Calculated properties

* Ge (Fd-3m) doped with 0.781 at.% substitutional Sb (3.4×10²⁰ cm⁻³), neutral dopants in a periodic supercell, undoped r2SCAN lattice parameters, without SOC, CBM taken at L: DFT (r2SCAN) (remark: not checked against measurements; the sampled k-points may miss some valleys) Fermi level position above the CBM (pristine host, same electron density, compensating jellium) 0.291 eV
* Ru(0001) (clean surface), reaction phenol → OPh* + H* (by O-H scission), A = 1.01 nm² per cell: rev-vdW-DF2//r2SCAN+rVV10 (remark: r2SCAN+rVV10 missed its lab check on barriers) reaction barrier from the adsorbed state 0.37 eV, E$_{TS}$ − E(separated reactants) -2.12 eV
* gadolinium-doped tetragonal Hf$_{0.5}$Zr$_{0.5}$O$_2$ (space group P42/nmc) with Gd on 6.25% of its cation sites and compensating vacancies on 1.56% of its O sites, in-plane cell vectors of the polar phase's (111) plane scaled by 0% biaxial strain, own orientation of lowest energy, one special quasi-random Hf$_{15}$Zr$_{15}$Gd$_2$O$_{63}$ cell: r2SCAN+rVV10 (remark: the tetragonal cell is distorted, and is tetragonal only on average) Bader charge of Gd (average) 2.23 e, Bader charge of Hf (average) 2.73 e, Bader charge of Zr (average) 2.70 e, Bader charge of O (average) -1.36 e
* Ti$_2$N (space group P4$_2$/mnm), interstitial fluorine atom, ground-state configuration, F adjacent to 6 Ti and 2 N, F$_2$ gas as the F reservoir: RPBE on rescaled r2SCAN geometries (remark: not checked against measurements) energy of solution ΔE$_{sol}$ (ZPE not included) -2.05 eV, energy of dissolution (r2SCAN ZPVE included) -2.02 eV
* one Cu adatom at the A step of Al(111), the step with a square microfacet: transition-state theory on RPBE with r2SCAN+rVV10's prefactor (remark: the same calculation in r2SCAN+rVV10 missed its lab check on barriers; only a scale, as the barrier is under 3 kT) Γ$_{hop}$ per path on the terrace at 25 °C 3.3e+11 s⁻¹, Γ$_{hop}$ per path on the terrace at 100 °C 5e+11 s⁻¹, Γ$_{hop}$ per path on the terrace at 250 °C 7.9e+11 s⁻¹, Γ$_{hop}$ per path on the terrace at 400 °C 1e+12 s⁻¹
* hydroxylated (101) face of α-cristobalite (SiO$_2$) bearing 4.9 Q³ silanols per nm², etch step (*O)3Si(OCH3) + HF(g) + H2O(g) → (*O)3SiF + CH3OH(g) + H2O(g) (HF replacing OCH3, with H2O as the proton's relay), simulation cell of 1.63 nm²: r2SCAN+rVV10 change in zero-point energy from the adsorbed reactant to the transition state 0.00 eV, change in zero-point energy from the separated reactants to the transition state 0.19 eV, zero-point vibrational energy (ZPVE) correction to the coadsorption energy of the two unreacted molecules 0.19 eV, zero-point energy correction to the reaction energy from separated reactants to separated products 0.06 eV
* octafluorocyclobutane adsorbed on bare Ti(0001), coverage 0.84 per nm², reacted: split into 6 × F (on Ti) and C4F2 (on Ti), 6 C-F bonds opened: rev-vdW-DF2 (remark: the same calculation in r2SCAN+rVV10 missed its lab check; the program warned about an electronic state; other products may be lower) reactive chemisorption energy, gas-phase reference (negative = exothermic) -20.48 eV
* BCl3 adsorbed on β-Si3N4(0001) with 6.0 NH2 and 6.0 NH per nm², coverage 0.67 per nm², intact: rev-vdW-DF2//r2SCAN+rVV10 (remark: not checked against measurements) E$_{ad}$ (negative values indicate attraction to the surface) -1.53 eV
* gas-phase dissociation HfCl3(OPh) → HfCl3 + OPh: PBE0-D3(BJ)//ωB97X-D3(BJ) (remark: not checked against measurements) bond dissociation energy D_0 4.48 eV
* Cu$_2$O(100) with 5.6×10¹⁴ cm⁻² bridging OH (copper native oxide model), bis(ethylcyclopentadienyl)ruthenium adsorbed on a full inhibitor layer of bis(dimethylamino)dimethylsilane (bound by SiMe2(NMe2)2 + H* → SiC4H12N* + C2H7N; 1.4 per nm²), A = 1.43 nm² per cell: r2SCAN+rVV10 nearest-neighbour distance from the molecule's C to surface H 2.28 Å, vertical distance of the precursor's Ru above the undisturbed layer's highest heavy atom 1.1 Å, Bader net charge of the adsorbate 0.00 e
* tetragonal BaTiO$_3$(001) film (space group P4mm) between two short-circuited SrO-terminated SrRuO$_3$(001) electrodes, 21 cation planes thick, ending in TiO2, cubic perovskite SrRuO3 strained to fit the film, abrupt single-domain model, planes counted from the interface that the polarization points away from: r2SCAN+rVV10 (remark: not checked against measurements) mean net Bader charge on the cations of cation layer 19 2.30 e, mean net Bader charge on the cations of cation layer 20 1.56 e, mean net Bader charge on the cations of cation layer 21 2.29 e
* electron-induced dipolar dissociation of gaseous CHFBr$_2$ into H⁻ and CFBr$_2$⁺: ωB97M-V//ωB97X-D3(BJ) (remark: not checked against measurements) thermochemical threshold at 0 K 11.28 eV
* Be-doped rock-salt MgO (2 Be replacing Mg in 16 formula units), single quasirandom supercell, space group P1, (001) film with in-plane lattice fixed to that of TiN: r2SCAN+rVV10 (remark: not checked against measurements) O contribution to the valence band maximum 0.97, O contribution to the conduction band minimum 0.50, Mg contribution to the conduction band minimum 0.40, Be contribution to the conduction band minimum 0.10
* bare AlN(10-10), O atom (bonded to Mo, and to Al of the surface) of intact adsorbed MoO2Cl2, coverage 1.08 per nm²: r2SCAN on r2SCAN+rVV10 geometries (remark: partly dissociated, with a bond stretched by over 18%; at best metastable, as a reacted form is lower; less sure, as electrons probably drifted into a level that the hole pulls down) Bader charge on O in the core-hole state, including the charge of the hole -0.73 e, number of electrons gained by the adsorbate on core-hole formation from Bader analysis, which overestimates the charge transfer 0.34
* gas-phase reaction In(OtBu)3 + NH3 → In(NH2)(OtBu)2 + tBuOH: transition-state theory on ωB97M-V//PBE0-D3(BJ) (remark: not checked against measurements; the saddle lies below the separated products; the reactants first form a complex; the barrier from the reactants' complex may be much higher) base-10 logarithm of the per-molecule reaction rate in s⁻¹ at 200 °C and p(co-reactant) = 100 Pa 6.4, base-10 logarithm of the per-molecule reaction rate in s⁻¹ at 300 °C and p(co-reactant) = 100 Pa 5.8, base-10 logarithm of the per-molecule reaction rate in s⁻¹ at 400 °C and p(co-reactant) = 100 Pa 5.3
* gas-phase reaction SiI3CH2CHCH2 → SiI2CH2CHCH2 + I: optB88-vdW//PBE0-D3(BJ) (remark: not checked against measurements) ΔH_298K of reaction 271.7 kJ/mol